Simulation summary

## Ga5AlN6 (space group P3m1)
LDA results
ΔH_f: -1.0 eV per atom